With transition-state theory on HSE06-D3(BJ)//r²SCAN+rVV10, we obtain for the reaction H(g) + Cl* → HCl(g) (abstraction by a radical) at a surface Si atom on Cl-terminated Si(001)-(2×1) under −3.0% biaxial strain (surface supercell of 2.22 nm²) (remark: r2SCAN+rVV10 missed its lab check on barriers) a log10 of the rate of crossing the barrier in s⁻¹ (from the gas at 1 Torr, per free site, 400 °C) of 3.3, a log10 of the rate of crossing the barrier in s⁻¹ (from the gas at 1 Torr, per free site, 600 °C) of 4.0, a log10 of the rate of crossing the barrier in s⁻¹ (from the gas at 1 Torr, per free site, 800 °C) of 4.4 and a log10 of the rate of crossing the barrier in s⁻¹ (from the gas at 1 Torr, per free site, 1000 °C) of 4.7. Calculations on the reaction O-H* + SiH2I2 → O-SiHI2* + H2 (first ligand exchange) on (101)-oriented alpha-cristobalite SiO₂ with a silanol number of 4.9 OH/nm2 (all single silanols) (simulation cell of area 1.63 nm²) with transition-state theory on HSE06-D3(BJ)//r²SCAN+rVV10 with a CCSD(T) cluster correction (remark: r2SCAN+rVV10 missed its lab check on barriers) yield a log10 of the rate of crossing the barrier in s⁻¹ (from the gas at 1 Torr, per free site, 100 °C) of -13.3, a log10 of the rate of crossing the barrier in s⁻¹ (from the gas at 1 Torr, per free site, 200 °C) of -10.5, a log10 of the rate of crossing the barrier in s⁻¹ (from the gas at 1 Torr, per free site, 300 °C) of -8.7, a log10 of the rate of crossing the barrier in s⁻¹ (from the gas at 1 Torr, per free site, 400 °C) of -7.4, a log10 of the rate constant of crossing the barrier in s⁻¹ (from the adsorbed state, 100 °C) of -10.1 and a log10 of the rate constant of crossing the barrier in s⁻¹ (from the adsorbed state, 200 °C) of -5.5.